Computed values

RuCp2 adsorbed on β-Si3N4(0001) with 6.0 F and 6.0 NH per nm² (coverage 0.67 per nm², intact) was studied in r²SCAN+rVV10 (remark: not checked against measurements), where its binding energy to the surface (negative if bound) equals -0.54 eV.

Within LAK on r²SCAN geometries, an O atom (bonded to 2 In and 2 Zn; 3.85 Å from the defect) at an O vacancy (charge +2; the missing O was bonded to 3 In; nearest metals In at 2.1 Å, In at 2.2 Å, In at 2.6 Å, In at 2.7 Å and Zn at 3.6 Å) in amorphous oxide with a metal composition of In:Ga:Zn = 3:1:2 (remark: such values missed their lab check; a learned potential made the glass; the sign means little, as η is near 1) is found to have a NQCC C_Q for ¹⁷O of 1.82 MHz.

Ag2 cluster on Cu(100) (lowest flat-lying form) was studied in r²SCAN+rVV10, where its shortest Ag-Ag bond length in the cluster equals 2.75 Å, its distance to the nearest surface Cu atom equals 2.57 Å, its net atomic charge summed over the cluster, Bader method equals -0.13 e, its total Hirshfeld spin moment of the cluster equals 0.0 Bohr magnetons and its energy to detach the cluster from the support with its shape held frozen (positive if bound) equals 4.25 eV.

An O atom (bonded to 1 In and 2 Ga; 2.41 Å from the defect) at an O vacancy (charge 0; the missing O was bonded to 2 In, 1 Ga and 1 Zn; nearest metals Ga at 1.6 Å, Zn at 1.7 Å, In at 2.5 Å, In at 3.2 Å and Ga at 3.8 Å) in a-InGaZnO4 at a low density of 5.24 g/cm³ was studied in DFT-r2SCAN (remark: such values missed their lab check; a learned potential made the glass), where its NQCC C_Q for ¹⁷O equals 3.81 MHz and its quadrupolar asymmetry equals 0.57.